| Crystal | Space group | System | Method | Remark | Result |
|---|---|---|---|---|---|
| AlN:Zn,Zr (16.7 and 16.7 cat%, respectively), layered hexagonal structure with the layers fixed flat | - | epitaxially strained to the (0001) plane of the wurtzite phase at -1% biaxial strain, single Al₃₂Zn₈Zr₈N₄₈ SQS | HSE06 on r2SCAN+rVV10 geometries | not checked against measurements | ΔE vs. wurtzite film 373.3 meV per formula unit |
| Mo interstitial in a-CaMgSi₂O₆ | - | E_F halfway between the valence and conduction band edges | HSE06 on r2SCAN geometries | not checked against measurements; a learned potential made the glass; a higher charge may be more stable | ground-state charge state 3 e |
| W(110), with half a layer of O in threefold hollows (2×1) | - | O atom (in C5MoO5; bonded to C; one of 5 alike) of reacted Mo(CO)6 (split into C5MoO5 (on O) and CO (on W)), coverage 0.88 per nm² | PBEsol ΔSCF on r2SCAN+rVV10 geometries | its lab check passed, but had no case like this; other products may be lower | O 1s core-level binding energy (CLBE, Fermi-level reference, aligned to one measured peak) 532.51 eV |
| α-Al₂O₃ | - | rhodium atom occupying an aluminum lattice site, charge +2, spin 1, about C1 symmetry, nucleus: O with 3 Al at 1.88 to 2.03 Å and 1 Rh at 1.94 Å, 1.94 Å from the atom with the most spin | PBEsol on HSE06 geometries | - | isotropic ¹⁷O HFCC -2.62 MHz; A_dip(¹⁷O) (A∥ = A_iso + 2A_dip) -7.78 MHz; local spin population from Voronoi analysis 0.091 electrons |
| reaction Rh(MeCp)(chd)* → Rh(cyclo[C(CH2)CHCHCHCH])(chd)* + H* on Rh(111) precovered with 1.3 (MeCp) per nm² | - | 1.57 nm² cell, chd: 1,3-cyclohexadiene | harmonic transition-state theory on RPBE//rev-vdW-DF2 | may be too fast, as any rise to the separated fragments isn't counted; the reactant is unbound in this method, so this means little | log10 of the rate constant of the forward reaction in s⁻¹ at 200 °C 7.1; log10 of the rate constant of the forward reaction in s⁻¹ at 300 °C 8.0; log10 of the rate constant of the forward reaction in s⁻¹ at 400 °C 8.7 |
| layered hexagonal ZnS doped with 33.3 cat% Ca, held flat | - | fully relaxed Zn₃₂Ca₁₆S₄₈ supercell, one special quasi-random structure | LDA | not checked against measurements | energy referenced to the wurtzite polymorph 150.2 meV per formula unit |
| O₂Si-back-bonded Si dangling bond near the SiO₂/Si(110) interface | - | 1.4 Å into the amorphous SiO2 from interface 1, total charge 0, reaction: Si• + NH3 → Si-NH2 + H | RPBE + transition-state theory with a kT/h prefactor | one path at one site in one model; the bonds that change differ from those named; the released atom ends up bonded, not free; only one step of a longer route, starting from an intermediate; not checked against measurements | log10(k_rev/s⁻¹) with zero-point energy correction at 125 °C 8.0; log10(k_rev/s⁻¹) with zero-point energy correction at 400 °C 10.2 |
| cubic GaAs | - | manganese atom occupying a gallium lattice site, charge -1, spin 5/2, about Td symmetry, nucleus: As with 4 Ga at 2.45 to 2.46 Å, 10.13 Å from the atom with the most spin, mean of 12 alike | DD-PBE0 on HSE06 geometries | - | arsenic-75 quadrupolar coupling constant C_Q -3.22 MHz; local spin population from Voronoi analysis 0.002 electrons |
| Re | P6₃/mmc, #194 | interstitial fluorine, in equilibrium with HF and H₂ at 1 bar each, compound phases excluded | RPBE on rescaled r2SCAN geometries | not checked against measurements | base-10 logarithm of the solid solubility of fluorine at 100 °C in atoms per matrix atom -74.4; base-10 logarithm of the solid solubility of fluorine at 400 °C in atoms per matrix atom -43.4; base-10 logarithm of the solid solubility of fluorine at 800 °C in atoms per matrix atom -29.0 |
| diffusion of the pair of substitutional S and a vacancy on Ru sites in bulk RuAl | - | - | r²SCAN | this method missed its lab check; the defect's lowest form includes an antisite, and might come apart; a path might leave an antisite behind | migration activation energy 2.17 eV |
| clean NiAl(110) surface | - | ordered monolayer of the thiol C6H5F9S (R-SH → RS* + ½ H2, R = 1H,1H,2H,2H-perfluorohexyl), Γ = 2.47 molecules nm⁻², 2/cell | optB88-vdW on rev-vdW-DF2 geometries | not checked against measurements; noisy by about 0.05 eV | bare-substrate work function 4.87 eV |
| the aqueous cleavage of the Ga-N bond of GaCl2(H2O)-NHGa(OH)2(H2O) (a cluster model of GaN) by H3PO4 | - | 3 further explicit waters, etchant at 1 mol/L, a path on which the metal first binds the new group | ωB97M-V/SMD//B3LYP-D4 | this method missed its lab check; the metal has fewer neighbors than in many solids, so may react far more easily than its film; the metal may hold too few waters; ωB97M-V's barriers on metals are below measured ones; forms with a further bridge, which can be much lower, were left out | ΔG‡ component at 25 °C from the electronic energy in vacuum 7.3 kJ/mol; contribution of implicit solvation to the free energy of activation at 25 °C 56.9 kJ/mol; zero-point correction to the Gibbs free energy barrier at 25 °C -6.1 kJ/mol; thermal enthalpy component of the free energy barrier at 25 °C -0.6 kJ/mol; −TΔS contribution to ΔG‡ at 25 °C 1.2 kJ/mol |
| adsorbed SiH₂Cl on the Si-terminated CoSi₂(111) slab with a preadsorbed iPr-dad coverage of 0.7 nm⁻² | - | 1.49 nm² cell, iPr-dad: 1,4-diisopropyl-1,4-diazabutadiene | optB88-vdW//rev-vdW-DF2 | the same calculation in rev-vdW-DF2 missed its lab check on clean surfaces; the clean surface's cell may differ in width | adsorption energy relative to that on the clean surface (positive = destabilized) -0.18 eV |
| cluster of 4 Nb atoms on the bare GaN(10-10) surface | - | without surface reaction | r2SCAN+rVV10 | this method missed its lab check; the flat form isn't level | energy of the heaped or upright form relative to the flat-lying form 1.55 eV |
| Ti₂AlN | P6₃/mmc, #194 | MAX phase, tensile loading along [2-1-10] under uniaxial-stress conditions | r²SCAN | - | true tensile stress σ at ε = 15% 27.8 GPa; true tensile stress σ at ε = 17.5% 30.4 GPa |
| perovskite-phase SrZrO₃ with 2 scandium substituted for zirconium and 1 oxygen vacancy for every 8 formula units | - | lowest-energy configuration found, zero stress, space group Pm | HSE06 on r2SCAN+rVV10 geometries | not checked against measurements | calculated E_gap 4.6 eV |
| rhombohedral BaTiO₃ | - | nitrogen atom occupying an oxygen lattice site | HSE06 | - | d_min(N–O), q = +5 1.22 Å; off-center distance of the N dopant, charge state +5 1.05 Å; d_min(N–O), q = +4 1.30 Å; off-center distance of the N dopant, charge state +4 1.60 Å; d_min(N–O), q = +3 1.41 Å; off-center distance of the N dopant, charge state +3 1.47 Å |
| beta-Si3N4 | P63/m | Ir on Si's site, charge -2, spin 1/2, about C1 symmetry, nucleus: Ir with 5 N at 2.01 to 2.43 Å, part of the defect and with the most spin | HSE06 | the ground state is unsure | local spin population from Voronoi analysis 0.641 electrons; s-orbital spin population in the atom's PAW sphere 0.076 electrons; l = 1 component of the spin population in the atom's PAW sphere 0.014 electrons; integrated d spin density inside the atomic PAW sphere 0.547 electrons; f-electron spin density integrated over the atomic PAW sphere 0.001 electrons |
| monoclinic HfO₂ | P2₁/c, #14 | sulfur-strontium pair (S_O–Sr_Hf), charge -1, spin 1/2, on the O site with 3 Hf at a mean 2.08 Å, about C1 symmetry, nucleus: O with 3 Hf at 2.07 to 2.20 Å and 1 Sr at 2.42 Å, 3.02 Å from the atom with the most spin | PBEsol on HSE06 geometries | this charge is never the stable one | isotropic ¹⁷O HFCC -7.15 MHz; A_dip(¹⁷O) (A∥ = A_iso + 2A_dip) -4.63 MHz; quadrupolar coupling constant χ of oxygen-17 0.87 MHz; local spin population from Voronoi analysis 0.033 electrons |
| RuTi | Pm-3m, #221 | scandium atom occupying a ruthenium lattice site | RPBE on r2SCAN geometries | not checked against measurements; may not be converged with the cell's size | solution energy of Sc relative to bulk Sc and bulk Ru 2.54 eV |
| CuAu-I ordered In₀.₅Ga₀.₅As | P-4m2, #115 | beryllium-hydrogen pair (Be_Ga–Hᵢ), In and Ga in alternate (001) planes (the real alloy is mostly random), charge 0, Cs symmetry, local vibrational mode: the 2nd highest of 6 | HSE06 at r2SCAN's lattice | the cell may be too small | harmonic vibrational frequency (64-site supercell, single k-point) 542 cm⁻¹ |
| tetragonal SrTiO3 | I4/mcm | Os on Ti's site, charge -1, spin 1/2, about C4h symmetry, nucleus: Os with 6 O at 1.99 to 2.02 Å, part of the defect and with the most spin | HSE06 | some of the distortion may be the host's own | local spin population from Voronoi analysis 0.769 electrons; s-orbital spin population in the atom's PAW sphere 0.036 electrons; l = 1 component of the spin population in the atom's PAW sphere 0.006 electrons; integrated d spin density inside the atomic PAW sphere 0.775 electrons; f-electron spin density integrated over the atomic PAW sphere -0.005 electrons |
| a-GaZnO (Ga:Zn = 5:1) | - | O atom (bonded to 2 Ga and 1 Zn; 3.23 Å from the defect) at an O vacancy holding two H (charge +2; as one H on metal and a hydroxyl; the missing O was bonded to 3 Ga; nearest metals Ga at 1.8 Å, Ga at 2.0 Å, Ga at 2.2 Å, Ga at 3.1 Å and Zn at 3.6 Å) | HSE06 on r2SCAN geometries | such values missed their lab check; a learned potential made the glass | oxygen-17 quadrupolar coupling C_Q 4.57 MHz |
| H₂O on PF₃-precovered Mo(110) (3.6 PF₃/nm²) | - | in-plane cell area 1.12 nm² | rev-vdW-DF2 | this method missed its lab check on clean surfaces | ΔE_ads (negative for stable adsorption) -1.05 eV; adsorption energy relative to that on the clean surface (positive = destabilized) -0.37 eV |